DFT results

Q: What does transition-state theory on HSE06-D3(BJ)//r2SCAN+rVV10 give for the reaction [C4H9S]* + Y(MeCp)3 → MeCp* + [C4H9S]Y(MeCp)2 (Y(MeCp)3 = tris(methylcyclopentadienyl)yttrium) at a full inhibitor layer of butanethiol (bound by BuSH + OH* → C4H9S* + H2O; 3.3 per nm²) on a-HfO$_{2}$ (6.7 OH/nm²) (in-plane cell area 1.19 nm², pressure of the gas 10 Pa) (remark: not checked against measurements; from a constrained structure, not a true saddle; one patch of a glass that a learned potential made; with estimated vibrations)?
A: The log10 of the reaction probability per surface collision at 250 °C is -11.3.

Q: What does transition-state theory on optB88-vdW//r2SCAN+rVV10 give for the reaction Ru(PhEt)(Et-chd) → Ru(PhEt)* + Et-chd (with further changes of bonds; Ru(PhEt)(Et-chd) = (1-ethyl-1,4-cyclohexadiene)(ethylbenzene)ruthenium) on H/O/TiN(111) with a full O layer on the next-layer N sites and an H:O ratio of 1:3, H sitting on O (in-plane cell area 0.93 nm², pressure of the gas 10 Pa) (remark: r2SCAN+rVV10 missed its lab check on sticking probabilities; from a constrained structure, not a true saddle; with estimated vibrations)?
A: The log10 of the reaction probability per surface collision at 250 °C is -6.6.

Task: estimate the transition-state theory on optB88-vdW//r2SCAN+rVV10 result for the reaction MoF6 → MoF6* (between the inhibitors) at a full inhibitor layer of trimethoxy(propyl)silane (bound by Si(nPr)(OMe)3 → SiC5H13O2* + CH2O* + ½ H2; 2.0 per nm²) on clean (110) surface of molybdenum (in-plane cell area 1.54 nm², pressure of the gas 10 Pa) (remark: not checked against measurements; from a constrained structure, not a true saddle; the top may be a constrained point on the way into the layer; with estimated vibrations).
Answer: log10 of the reaction probability per surface collision at 400 °C 0.0

Q: What does transition-state theory on rev-vdW-DF2//r2SCAN+rVV10 give for the reaction [C2H3O2]* + Ru(PhEt)(Et-chd) → [C2H3O2]Ru(PhEt)* + Et-chd (Ru(PhEt)(Et-chd) = (1-ethyl-1,4-cyclohexadiene)(ethylbenzene)ruthenium) at a full inhibitor layer of acetic acid (bound by AcOH + OH* → C2H3O2* + H2O; 0.7 per nm²) on SiOCH, modeled as methylated amorphous SiO$_{2}$ with 2.8 Si-CH$_{3}$ and 1.4 OH per nm² (in-plane cell area 1.45 nm², pressure of the gas 10 Pa) (remark: not checked against measurements; no saddle was found; one patch of a glass that a learned potential made; the products lie above the transition state; the slab may have a lower form; with estimated vibrations)?
A: The log10 of the reaction probability per surface collision at 250 °C is -28.3.